With DFT (r2SCAN), we obtain for CdCo3Ge2 (space group P6/mmm, no. 191) (remark: doubtful) a spin polarization ratio near the Fermi energy of -35.96 %. Calculations on CaHgNi4 (space group F-43m, no. 216) with LAK yield a spin polarization ratio near the Fermi energy of -75.58 % and a highest spin moment of any atom of 0.502 μB. Calculations on MnNbAl (space group P63/mmc) with DFT (PBEsol) yield a spin polarization ratio near the Fermi energy of -22.78 %, a G_VRH of 62.97 GPa, an aggregate Young's modulus Y (VRH) of 165.8 GPa, a C11 of 257.1 GPa, a C12 of 122.4 GPa and a C13 of 78.68 GPa. With TM, we obtain for Na2TiCrSe4 (space group P2/m, no. 10) a spin polarization ratio near the Fermi energy of 97.62 % and a highest spin moment of any atom of 3.109 μB. Calculations on MnGa2In6 (space group P-62m) with DFT (r2SCAN) (remark: doubtful) yield a spin polarization ratio near the Fermi energy of -38.93 %. With DFT (r2SCAN), we obtain for TiAlH6 (space group R-3, no. 148) (lattice fixed to that of CrAlH6) a spin polarization ratio near the Fermi energy of 100 % and a highest spin moment of any atom of 0.643 μB. Calculations on CoCu2In2 (space group P3m1, no. 156) (external pressure of 4 GPa) with MVS (remark: doubtful) yield a spin polarization ratio near the Fermi energy of -54.55 % and a highest spin moment of any atom of 1.343 μB. With DFT (PBEsol), we obtain for W3TiC4 (space group P-6m2) a spin polarization ratio near the Fermi energy of 22.30 %.